Compound; Symmetry; Case; Method; Result
ordered AlTe0.5Se0.5; -; free-standing 2D crystal; hybrid DFT (HSE06); "theoretical minimum vertical band gap 2.778 eV; mean 2D Young's modulus 67.03 N/m"
SrZrFe4Ge4; C2/m, no. 12; -; DFT-PBEsol; "near-Fermi-level density of states (DOS, window half-width ≈ 0.2 eV) 0.650 states/eV per atom; spin polarization near the Fermi level -4.58 %; highest spin magnetic moment among all atomic sites 1.900 Bohr magnetons"
BeSiSb2; Amm2, no. 38; -; DFT (r2SCAN); "ρ 4.711 g/cc; average distance from each atom to its closest neighbor 2.488 Å; lattice parameter along the a axis 8.271 Å; unit-cell edge length b 8.228 Å; c lattice constant 11.63 Å"
In4Al2Sb3As3; P-4m2, no. 115; +2.4% biaxial (001) strain at constant perpendicular cell length; DFT (r2SCAN); "median of the optical transition energies 3.408 eV; elastic strain energy 12.29 meV per atom; mean in-plane stress (negative in compression) 2.627 GPa"
thiourea (CH4N2S); Pnma; -; HSE06+D3; lowest zone-center optical phonon frequency (negative if imaginary) -41.61 1/cm
YSc3BN5; Imm2; -; DFT (r2SCAN); "strong-absorption onset (α = 10 μm⁻¹) 1.763 eV; reflectance at 589 nm 33.10 %; index of refraction at 589 nm 3.491; optical extinction coefficient at a wavelength of 589 nm 0.839; index of refraction at 193 nm 2.386; optical extinction coefficient at a wavelength of 193 nm 1.434"
MnP-type nickel monogermanide; -; biaxially strained by -1% in the (001) plane; DFT (LDA); near-Fermi-level density of states (DOS, window half-width ≈ 0.2 eV) 0.312 states/eV per atom
Ti3Nb3C4; P3m1; -; hybrid DFT (HSE06); near-Fermi-level density of states (DOS, window half-width ≈ 0.2 eV) 0.440 states/eV per atom
Ni8N; Fm-3m; -; DFT-PBEsol; "elastic stiffness constant C44 87.86 GPa; highest spin magnetic moment among all atomic sites 0.604 Bohr magnetons; E_MAE (easy axis > 0) 0.000 meV per atom; MAE per unit volume (positive for easy-axis anisotropy) 0.000 MJ/m³; local orbital moment on the most magnetic species 0.021 Bohr magnetons; Voigt-Reuss-Hill Poisson ratio ν_VRH 0.353"
Ga5AlP2As4; Pmm2, no. 25; +3.6% shear, axes [010] and [001]; optB88-vdW; theoretical minimum vertical band gap 0.825 eV
Ti2HfMoSe8; Cm, no. 8; -; r²SCAN+rVV10; mean Hf-site bond distance (CN = 6) 2.640 Å
In3BN2P2; P3m1; at 3 GPa; DFT-PBEsol; theoretical VBM–CBM gap 0.00 eV
Ba3CdO4; Amm2, no. 38; -; DFT-PBEsol; "lowest zone-center optical phonon frequency (negative if imaginary) -162.5 1/cm; strong-absorption onset (α = 10 μm⁻¹) 2.386 eV; reflectance at 589 nm 18.10 %; index of refraction at 589 nm 2.428; optical extinction coefficient at a wavelength of 589 nm 0.329; index of refraction at 193 nm 2.143"
Ga5Al3Se5S3; P3m1; +1.5% uniaxial strain along [1-100]; HSE06+D3; mean transverse normal strain -0.285 %
Al5S6; C2/m; on the lattice of Sc5S6; DFT (r2SCAN); near-Fermi-level density of states (DOS, window half-width ≈ 0.4 eV) 0.222 states/eV per atom
UCuAs2; P4/nmm, no. 129; biaxially strained by +0.5% in the (001) plane; MACE-MPA-0 (machine-learned potential); average volume per atom 18.8 A^3/atom